Simulation summary

PBEsol+DMFT predicts that a neutral P vacancy (next to 3 Cu) in Sr2CoCuP2 in P-6m2 (24-atom cell) has a max. long-lived d moment (PM state) of 0.610 μB and a largest instantaneous d-electron local moment of 1.461 μB.

PBEsol+DMFT predicts that tetragonal TiPt₉Pd₂ in #123 has a max. long-lived d moment (PM state) of 0.060 μB and a largest instantaneous d-electron local moment of 1.540 μB.

PBEsol+DMFT predicts that Mo substituting for Ge (site 2 of 2) in 4H-Ge in P63/mmc (1 in 32) has a max. long-lived d moment (PM state) of 1.970 μB and a largest instantaneous d-electron local moment of 2.498 μB.

PBEsol+DMFT predicts that a (001)-oriented film of TaRh (~11 Å thick ({0001} of the parent hexagonal lattice)) has a max. long-lived d moment (PM state) of 0.058 μB, a largest instantaneous d-electron local moment of 1.262 μB and a quasiparticle mass renormalisation of 1.035.

PBEsol+DMFT gives a (001) slab of monoclinic Cr₂Rh₃Pt₄ in #12 (film 15.3 angstroms in thickness) (remark: not the ground state) a max. long-lived d moment (PM state) of 3.409 μB and a largest instantaneous d-electron local moment of 3.698 μB.

PBEsol+DMFT gives an As substitutional on S (As_{S}) (site 1 of 4) in trigonal WVS₄ in #164 (1 of 24 replaced) a max. long-lived d moment (PM state) of 0.536 μB and a largest instantaneous d-electron local moment of 1.831 μB.

PBEsol+DMFT predicts that tetragonal HfFeGe in #139 has a max. long-lived d moment (PM state) of 1.753 μB and a largest instantaneous d-electron local moment of 2.318 μB.

PBEsol+DMFT predicts that a P substitutional on N (P_{N}) (4-fold site) in tetragonal Nb₄N₅ in #87 (20% P substitution) has a max. long-lived d moment (PM state) of 0.048 μB and a largest instantaneous d-electron local moment of 1.605 μB.

PBEsol+DMFT predicts that hexagonal Ti₂Cr₂AlC₃ in #194 has a max. long-lived d moment (PM state) of 0.824 μB and a largest instantaneous d-electron local moment of 2.094 μB.

PBEsol+DMFT predicts that Cd substituting for Fe in FeIr3 in Pm-3m (1 in 8) has a max. long-lived d moment (PM state) of 0.920 μB and a largest instantaneous d-electron local moment of 2.088 μB.

PBEsol+DMFT gives TaCo8 in I4/mmm a max. long-lived d moment (PM state) of 0.581 μB, a largest instantaneous d-electron local moment of 1.559 μB and a quasiparticle mass renormalisation of 1.951.

PBEsol+DMFT predicts that a Sb substitutional on Se (Sb_{Se}) (5-fold site) in orthorhombic MnSe in #38 (1 of 12 replaced) has a max. long-lived d moment (PM state) of 4.773 μB and a largest instantaneous d-electron local moment of 4.797 μB.

PBEsol+DMFT predicts that the (100) surface of HfTi2Ga2 in P4/mbm (7.2 Å film) has a max. long-lived d moment (PM state) of 0.375 μB, a largest instantaneous d-electron local moment of 1.710 μB and a quasiparticle mass renormalisation of 1.183.

PBEsol+DMFT gives neutral antisite S on the Mg sublattice (S_{Mg}) in rhombohedral Mg₂CrCo₃S₈ in #166 (28-atom host supercell) (remark: not the ground state) a max. long-lived d moment (PM state) of 3.088 μB and a largest instantaneous d-electron local moment of 3.309 μB.

PBEsol+DMFT gives monoclinic Ca₃IrNi₆B₂ in #12 a max. long-lived d moment (PM state) of 0.056 μB and a largest instantaneous d-electron local moment of 0.994 μB.

PBEsol+DMFT predicts that cubic MnAl in #221 has a max. long-lived d moment (PM state) of 2.500 μB and a largest instantaneous d-electron local moment of 2.923 μB.